Simulation summary

Formula	Space group	Functional	Volume-specific absorption cross-section σ_abs/V of a small sphere in H₂O (400–700 nm) [μm²/μm³]	Volume-specific absorption cross-section σ_abs/V of a small sphere in H₂O (700–1350 nm) [μm²/μm³]
Y3RhAu2In3	P-62m	r2SCAN	15	7.0
La2CuAl3	P6_3/mmc	r2SCAN	12	4.3
Pd8GeAs2	C2/m	r2SCAN	19	5.5
La3IrGa3Sn2	P-62m	r2SCAN	11	3.9
NiRhSn2	P-3m1	r2SCAN	20	5.8
GaOsO4	I4_1md	r2SCAN	13	2.7
Pd5InBi2	I4/mmm	r2SCAN	16	4.6
SrIn3	Cmcm	r2SCAN	11	4.2
Zr6PdPt	I4/mmm	r2SCAN	16	3.6
Pt3GeBi2	Cmcm	r2SCAN	17	3.1
PtRhTe4	P2/m	r²SCAN+rVV10	14	4.2
YZrGa	I4/mmm	r2SCAN	22	5.6